DFT results

Calculations on SrBi$_{2}$O$_{4}$ (100) on top of cubic zirconia (110) with r2SCAN+rVV10 yield an ideal work of separation of 0.91 J m⁻², a minimum interfacial distance of 2.21 Å and an interface dipole Δ of -0.95 eV. Calculations on AgMg(110) on PdSi(011) (MnP structure) with r2SCAN+rVV10 yield an ideal work of separation of 2.15 J m⁻², a W$_{adh}$ (upper limit 2 × metal surface energy) of 2.15 J m⁻², a contact angle θ of 14 ° and a separation between the metal and substrate slabs of 1.93 Å. Calculations on aluminum arsenide (110) on top of AlInAs$_{2}$ (112) [zincblende (110)] with r2SCAN+rVV10 yield a work of separation W$_{sep}$ of 1.78 J m⁻², a minimum distance across the interface of 2.45 Å and an interface dipole Δ of 0.06 eV. With r2SCAN+rVV10, we obtain for Pnma SrZrO3(001) on Fm-3m Rb2O(110) an ideal work of separation of 0.94 J m⁻², a minimum interfacial distance of 1.97 Å and an interface dipole Δ of 2.12 eV. With r2SCAN+rVV10, we obtain for Pm-3m LaZn(100) on R-3m Ba3V2O8(01-12) (remark: this method failed a lab check: work of separation) an ideal work of separation of 1.00 J m⁻². With r2SCAN+rVV10, we obtain for neodymium antimonide (100) on top of barium zirconate (100) (remark: this method failed a lab check: work of separation) an ideal work of separation of 0.83 J m⁻². With r2SCAN+rVV10, we obtain for Pnma NiSi(011) on Pmc21 AlGaN2(010) [wurtzite (10-10)] (remark: this method failed a lab check: work of separation) an ideal work of separation of 2.99 J m⁻². With r2SCAN+rVV10, we obtain for P63/mmc Tc(10-10) on C2/m Al2O3(100) (remark: this method failed a lab check: work of separation) an ideal work of separation of 1.19 J m⁻². Calculations on Pnma PtSi(011) on Im-3m Mo(110) with r2SCAN+rVV10 yield an ideal work of separation of 3.68 J m⁻², a minimum interfacial distance of 2.40 Å and a contact potential difference Φ(PtSi) − Φ(Mo) of 0.35 eV. Calculations on BaNb$_{4}$O$_{6}$ (001) on top of bismuth selenide (0001) with r2SCAN+rVV10 (remark: this method failed a lab check: work of separation) yield an ideal work of separation of 0.74 J m⁻². With r2SCAN+rVV10, we obtain for zirconium trialuminide (001) on top of dicobalt boride (101) an ideal work of separation of 4.03 J m⁻², a minimum interfacial distance of 2.30 Å and a contact potential difference Φ(ZrAl$_{3}$) − Φ(Co$_{2}$B) of -0.28 eV. With r2SCAN+rVV10, we obtain for Fdd2 PdF4(110) on P-3m1 AgScSe2(10-10) an ideal work of separation of 3.46 J m⁻², a minimum interfacial distance of 1.94 Å and an interface dipole Δ of 2.63 eV. With r2SCAN+rVV10, we obtain for molybdenum phosphide (10$\bar{1}$0) on top of strontium stannate (001) (remark: this method failed a lab check: work of separation) an ideal work of separation of 1.62 J m⁻². Calculations on HfW$_{2}$ (100) on top of tetragonal yttrium disilicide (001) with r2SCAN+rVV10 yield an ideal work of separation of 5.09 J m⁻², a minimum interfacial distance of 2.41 Å and a contact potential difference Φ(HfW$_{2}$) − Φ(YSi$_{2}$) of -0.37 eV. With r2SCAN+rVV10, we obtain for iridium (111) on boron nitride (0001) (layered boron nitride type) (remark: this method failed its lab check) an ideal work of separation of 0.53 J m⁻², a W$_{adh}$ (upper limit 2 × metal surface energy) of 0.53 J m⁻² and a contact angle θ of 145 °. With r2SCAN+rVV10, we obtain for tungsten (110) on wolframite-structured magnesium tungstate (010) (remark: this method failed a lab check: a work of adhesion's change between two substrates) an ideal work of separation of 1.17 J m⁻², a W$_{adh}$ (upper limit 2 × metal surface energy) of 1.17 J m⁻² and a contact angle θ of 134 °.